Calculated properties

Crystal; Symmetry; System; Method; Remark; Result
tetragonal Mo2N; I41/amd, No. 141; vacancies created by randomly removing N atoms, 36% of N sites, equivalent to 12.0 per 100 total lattice sites; PBEsol; "the perfect host distorts too; even the perfect host changes shape in PBEsol, so it may not keep this structure; a cell changed shape, which a film might not allow"; "d_min(N–N) 2.74 angstrom; minimum interatomic distance r_min for N-Mo pairs 2.03 angstrom; d_min(Mo–Mo) 2.60 angstrom"
cubic Al; Fm-3m, No. 225; random distribution of interstitial nitrogen, concentration of 2.9 per 100 host sites; PBEsol; -; "d_min(N–N) 2.89 angstrom; minimum interatomic distance r_min for N-Al pairs 1.86 angstrom; d_min(Al–Al) 2.70 angstrom"
hexagonal Ru; P63/mmc, No. 194; random distribution of interstitial nitrogen, concentration of 12.0 per 100 host sites; PBEsol; -; "d_min(N–N) 2.56 angstrom; minimum interatomic distance r_min for N-Ru pairs 1.92 angstrom; d_min(Ru–Ru) 2.48 angstrom"
cubic ZrN; Fm-3m, No. 225; vacancies created by randomly removing N atoms, 12% of N sites, equivalent to 5.8 per 100 total lattice sites; PBEsol; -; "d_min(N–N) 3.19 angstrom; minimum interatomic distance r_min for N-Zr pairs 2.19 angstrom; d_min(Zr–Zr) 3.08 angstrom"
NiAl; Pm-3m; randomly placed interstitial N atoms, 11.8 per 100 lattice sites; PBEsol; -; "d_min(N–N) 2.68 angstrom; minimum interatomic distance r_min for N-Al pairs 1.83 angstrom; minimum interatomic distance r_min for N-Ni pairs 1.85 angstrom; d_min(Al–Al) 2.62 angstrom; minimum interatomic distance r_min for Al-Ni pairs 2.26 angstrom; d_min(Ni–Ni) 2.30 angstrom"
Ir80N20 with an amorphous structure; -; liquid-quenched; PBEsol; "some light atoms bonded to each other; a learned potential made the glass"; "closest N···N contact 1.14 angstrom; separation of the closest N–Ir pair 1.77 angstrom; closest Ir···Ir contact 2.39 angstrom"
NiSi; Pnma; randomly placed interstitial N atoms, 12.0 per 100 lattice sites; PBEsol; a cell changed shape, which a film might not allow; "d_min(N–N) 2.83 angstrom; minimum interatomic distance r_min for N-Ni pairs 1.86 angstrom; minimum interatomic distance r_min for N-Si pairs 1.71 angstrom; d_min(Ni–Ni) 2.46 angstrom; minimum interatomic distance r_min for Ni-Si pairs 2.16 angstrom; d_min(Si–Si) 2.47 angstrom"
cubic RuAl; Pm-3m, No. 221; random distribution of interstitial nitrogen, concentration of 6.1 per 100 host sites; PBEsol; -; "d_min(N–N) 3.08 angstrom; minimum interatomic distance r_min for N-Al pairs 1.76 angstrom; minimum interatomic distance r_min for N-Ru pairs 2.04 angstrom; d_min(Al–Al) 2.47 angstrom; minimum interatomic distance r_min for Al-Ru pairs 2.39 angstrom; d_min(Ru–Ru) 2.88 angstrom"